Within r²SCAN, an O atom (bonded to 1 Ga and 2 Zn; 2.90 Å from the defect) at interstitial H (charge +1; as a hydroxyl; nearest metals Zn at 2.4 Å, In at 2.7 Å, Zn at 2.9 Å, Ga at 3.0 Å and Zn at 3.0 Å) in amorphous InGaZnO4 generated with a cooling rate of 3 K/ps (remark: not checked against measurements; a learned potential made the glass; includes a lasting rearrangement of the glass; without the cell's charged background, about 0.2 eV higher per unit of positive charge; with the core hole its sign may differ) is found to have an initial-state O 1s binding energy relative to the average for oxygen in the defect-free film of -0.42 eV and an initial-state ΔBE(O 1s) vs. the same atom without the defect of 0.01 eV.